First-principles data

Q: What does r2SCAN give for tetragonal Sc2PdAl8 (P4/mmm, no. 123)?
A: The ρ × λ (worst axis) is 30.2 ×10⁻¹⁶ Ω m².

Q: What does r2SCAN give for hexagonal Yb5Pb3 (P6_3/mcm, no. 193)?
A: The ρ × λ (worst axis) is 51.5 ×10⁻¹⁶ Ω m² and the spin polarization of the current is 18 %.

Task: estimate the r2SCAN result for orthorhombic V6Cr5Ir (Immm, no. 71).
Answer: ρ × λ (worst axis) 13.5 ×10⁻¹⁶ Ω m² and spin polarization of the current -8 %

Task: estimate the r2SCAN result for orthorhombic Y4Ni3Ge12 (Pmm2, no. 25).
Answer: ρ × λ (worst axis) 143 ×10⁻¹⁶ Ω m²